gas-phase abstraction reaction of HfI4 with CH3 to give HfI3 and CH3I by r2SCAN-D4//ωB97X-D3(BJ) (remark: the same calculation in ωB97M-V missed its lab check on transition metals' reaction enthalpies; strong spin-orbit coupling is left out) → molar reaction enthalpy ΔrH at T = 298 K 126.5 kJ/mol
electron-induced heterolytic cleavage of gas-phase Rh(O2CH) into the Rh cation and the O2CH anion by CCSD(T)//ωB97X-D3(BJ) (remark: not checked against measurements; an atom's spin-orbit lowering may be too small) → thermodynamic threshold (T = 0 K) 7.69 eV
bare TiN(100), surface Ti atom (bonded to 5 N, and to F of the adsorbate; 0.1 Å below the adsorbate-free surface's top heavy atom; one of 2 alike) beside intact adsorbed BF3, coverage 0.86 per nm² by r2SCAN ΔSCF on r2SCAN+rVV10 geometries (remark: its lab check passed, but had no case like this) → Ti 2p3/2 CLS relative to the substrate component 0.14 eV, initial-state contribution to the substrate-referenced titanium 2p3/2 binding-energy shift 0.24 eV, relaxation contribution to the Ti 2p3/2 chemical shift with respect to the substrate peak -0.10 eV
bare Cu(111), ordered monolayer of the thiol C12H10S (R-SH → RS* + ½ H2, R = biphenyl-4-yl), 3.64 molecules per nm², 1 per cell by rev-vdW-DF2 (remark: not checked against measurements; without the metal adatoms that real thiolates bind) → grafting energy per molecule from the vapour onto the ungrafted surface (favourable when negative) -1.74 eV, area-normalized reaction energy with respect to the uncoated substrate and the vapor (negative values favorable) -6.3 eV/nm²
AlN, germanium substituting for nitrogen (Ge_N), charge 0, spin 1/2, about C1 symmetry, nucleus: Al with 3 N at 1.85 to 1.88 Å and 1 Ge at 2.28 Å, 2.28 Å from the atom with the most spin by HSE06 (remark: the isotropic part lacks core polarization) → ²⁷Al isotropic hyperfine coupling constant 106 MHz, axial hyperfine coupling constant b of ²⁷Al with A∥ = a + 2b 18.1 MHz
Cu_i in amorphous La2Hf2O7, net charge 0, mean of the cells by PBEsol on r2SCAN geometries (remark: not checked against measurements; a learned potential made the glass; charge or spin leaves the guest in some cells) → migration energy barrier to a distance of 10 Å, referenced to the lowest site 1.33 eV
Ru(CO)4 adsorbed on the Ru(0001) surface by optB88-vdW//rev-vdW-DF2 (remark: the same calculation in rev-vdW-DF2 missed its lab check; some starts fell apart, so it may be short-lived) → Ead (negative = bound) -3.91 eV, formation energy relative to Ru(s), CH4(g), H2O(g) and H2(g) 4.67 eV
bimolecular gas-phase exchange ScCl3 + Zn(C2H5)2 → Sc(C2H5)Cl2 + Zn(C2H5)Cl by PW6B95-D3(BJ)//ωB97X-D3(BJ) (remark: not checked against measurements) → molar reaction enthalpy ΔrH at T = 298 K 32.6 kJ/mol
Si0.5Ge0.5(100)-(2×1), with one Cl on each dimer atom, etch step (*Si)SiCl3 + HCl(g) → *SiH + SiCl4(g) (HCl breaking the last Si-Si back bond; once the site has reacted with 2 Cl2), 1.22 nm² cell by RPBE//r2SCAN+rVV10 (remark: r2SCAN+rVV10 missed its lab check on barriers; a barrierless path may exist; a higher saddle may lie on the way; includes the strain of a crowded layer; one random arrangement of the alloy; other bonds change too; the saddle covers only a later part of the step; the saddle covers only part of the step) → Ea,rev (from the adsorbed products) 3.32 eV
regular Si-O bond near the interface of Si4O5N2 on Si(001), 0.7 Å into the Si from interface 1, total charge 0, reaction: Si-O + HF → Si-F + H-O by HSE06 (remark: one path at one site in one model; not checked against measurements) → forward activation energy 0.42 eV, Ea,rev 1.52 eV, reaction energy -1.10 eV
Si dangling bond (backed by three N) with added H near the interface of SiO2 on Si3N4 (model 2), 2.3 Å into the a-Si3N4 from interface 1 by r2SCAN (remark: one site in one model; a lower structure may be missing; not checked against measurements) → passivation energy with respect to molecular H2 for EF at midgap of amorphous Si3N4 (exothermic < 0) -1.72 eV
O adatom layer on the Si-terminated (111) face of C54-type TiSi2, A = 1.36 nm² by rev-vdW-DF2 (remark: not checked against measurements; the surface itself rearranges; at best metastable in rev-vdW-DF2; may be far too high, as forms that rebuild the surface were set aside) → average formation energy per adsorbate with respect to O2 gas, 18.4 adsorbates/nm² -3.60 eV
Si, substitutional gallium atom adjacent to a substitutional gallium atom (Ga_Si–Ga_Si), charge -1, spin 1/2, about D3d symmetry, nucleus: Si with 4 Si at 2.35 to 2.36 Å, 7.61 Å from the atom with the most spin, mean of 6 alike by DD-PBE0 on HSE06 geometries (remark: the isotropic part lacks core polarization) → ²⁹Si Fermi contact term -2.42 MHz, silicon-29 dipolar hyperfine coupling constant (A∥ − A_iso)/2 -1.01 MHz
the gas-phase dissociation SiMe3(Me-amd)⁺ → SiMe3 + Me-amd⁺ (rearranged), Me-amd: N,N'-dimethylacetamidinato by ωB97M-V//ωB97X-D3(BJ) (remark: not checked against measurements) → ΔE_diss(0 K) 4.94 eV
Au3Cd (Pm-3m) by RPBE + Boltzmann transport (remark: the same calculation in r2SCAN missed its lab check) → electron mean free path at 295 K, ρλ/ρph 12.6 nm, λe (current-weighted, T = 295 K) 13.0 nm
amorphous HfO2 with 6.7 OH per nm², surface Hf atom (bonded to 6 O, and to S of the adsorbate; 3.3 Å below the adsorbate-free surface's top heavy atom) beside intact adsorbed HexSH, coverage 0.84 per nm² by r2SCAN ΔSCF on r2SCAN+rVV10 geometries (remark: its lab check passed, but had no case like this; one small patch, and a learned potential made the glass; less sure for a transition metal in a compound) → Hf 4f7/2 CLS relative to the substrate component 0.18 eV, initial-state contribution to the substrate-referenced hafnium 4f7/2 binding-energy shift 0.16 eV, relaxation contribution to the Hf 4f7/2 chemical shift with respect to the substrate peak 0.02 eV